[HISS] N-Ga2Al dangling bond near the polar Al0.25Ga0.75N/Si3N4 interfaces, 1.0 Å into the Al0.25Ga0.75N from interface 2, the N face, (000-1), of Al0.25Ga0.75N against Si3N4, total charge +1, reaction: N-H + H on an anion → bare N + H2 (remark: one path at one site in one model; the bonds that change differ from those named; the H2 is bound to the site; a doubtful saddle; no saddle lies above both ends; more than one step, with one saddle converged; a lower spin state wasn't relaxed; not checked against measurements): E_TS relative to isolated DB⁰ + H2(g) + h⁺ at the Al0.25Ga0.75N VBM = -0.92 eV